First-principles data

According to HSE06 ΔSCF on r²SCAN+rVV10 geometries, an Al atom (bonded to 3 O, and to O of the surface) of intact adsorbed Al(OiPr)3 on hydroxylated α-Al2O3 (0001) facet with bridge-bonded OH at a surface concentration of 15.3/nm² (coverage 0.73 per nm²) (remark: its lab check passed, but had no case like this) has a core-level Al 2p3/2 binding-energy shift (relative to the substrate's own line) of 0.76 eV.
At the PBEsol ΔSCF on r²SCAN+rVV10 geometries level, a surface Al atom (bonded to 3 N, and to C of the adsorbate; 1.7 Å below the adsorbate-free surface's top heavy atom; one of 2 alike) beside intact adsorbed AlMe3 on AlN(0001) surface with three F atoms per four surface Al atoms (coverage 1.00 per nm²) (remark: its lab check passed, but had no case like this; the slab has an unscreened polarization field; the slab's own field lowers the top's lines by roughly 0.55 eV against the substrate's; a bond of the surface opens) shows a core-level Al 2p3/2 binding-energy shift (relative to the substrate's own line) of -0.14 eV.